Simulation summary

Calculations on RhGa₃ (Cmcm, No. 63) with r²SCAN yield a superconducting gap of 0.23 meV, a gap spread of 42 %, a London penetration depth of 56 nm, a coherence length of 370 nm, a Sommerfeld coefficient with phonon enhancement of 4.5 mJ/(K² mol of formula units) and a states of both spins at Fermi level of 0.31 per eV per atom.
With r²SCAN+U and HSE06, we obtain for CaMn₂P₂ (I4/mmm, No. 139) an electronic permittivity of 10.6, an ionic permittivity of 36.2, a refractive index of 3.25, a birefringence of 0.103, a reflectance below the gap of 0.281 and an electronic polarisability of 17.8 Å³ per formula unit.
With r²SCAN+U, we obtain for Sr2MnWO6 (P21/c) (at 600 K) a lattice thermal conductivity (a) of 1.7 W/(m K), a lattice thermal conductivity (b) of 1.6 W/(m K) and a lattice thermal conductivity (c) of 1.8 W/(m K).
With r²SCAN+U and HSE06, we obtain for NiScTeO₆ (P4₂nm, No. 102) a highest polar longitudinal frequency of 762 cm-1.
Calculations on electrons in CaSc2S4 (Pnma) with HSE06 + SOC yield a highest power factor over relaxation time (with a coefficient of at least 100 microvolt per K, 600 K) of 12 ×10¹⁰ W/(m K² s) and a highest power factor over relaxation time (with a coefficient of at least 100 microvolt per K, 900 K) of 26 ×10¹⁰ W/(m K² s).
Calculations on Y₂Cu₂O₂TeSe (P4mm, No. 99) with r²SCAN yield an elastic constant (C11) of 181 GPa, an elastic constant (C12) of 47.1 GPa, an elastic constant (C13) of 56.1 GPa, an elastic constant (C33) of 113 GPa, an elastic constant (C44) of 22.1 GPa and an elastic constant (C66) of 44.0 GPa.
Calculations on Rb₂MnO₃ (Cmcm, No. 63) with r²SCAN+U yield a vibrational free energy (50 K) of 50 meV/atom, a vibrational free energy (100 K) of 46 meV/atom, a vibrational free energy (200 K) of 30 meV/atom, a vibrational free energy (298 K) of 5 meV/atom, a vibrational free energy (600 K) of -112 meV/atom and a vibrational free energy (1000 K) of -323 meV/atom.
Calculations on mobile electrons in CaAgAlF₆ (P3̄1c, No. 163) with HSE06 + SOC yield a Seebeck coefficient at 300 K (doping 1e+18 per cm³) of -429 μV/K, a Seebeck coefficient at 300 K (doping 1e+19 per cm³) of -235 μV/K and a Seebeck coefficient at 300 K (doping 1e+20 per cm³) of -78 μV/K.
With r²SCAN+U, we obtain for Ba₂CoSi₂O₇ (C2/c, No. 15) (at 600 K) a frequency below which heat is carried in 100 nm grains (50%) of 54 cm-1 and a frequency below which heat is carried in 100 nm grains (90%) of 304 cm-1.
Calculations on Ba₃(VO)₂(PO₄)₄ (P1̄, No. 2) (at 300 K) with r²SCAN yield a cubic forces at classical thermal displacements percent of harmonic of 14, a four phonon percent of heat carrying phonons scattering of 17 and a tunnelling percent of conductivity of 33.
Calculations on CeEr₃S₆ (P2₁/m, No. 11) (at 300 K) with r²SCAN yield a lattice thermal conductivity (a) of 2.5 W/(m K), a lattice thermal conductivity (b) of 4.4 W/(m K) and a lattice thermal conductivity (c) of 3.3 W/(m K).
With r²SCAN, we obtain for Sc₆TeO₁₂ (R3̄, No. 148) a highest mode slope of 5.3 cm-1/GPa, a highest mode Gruneisen parameter of 1.26, a least Gruneisen parameter of modes from 50 cm-1 of 0.8 and a bulk modulus of 178 GPa.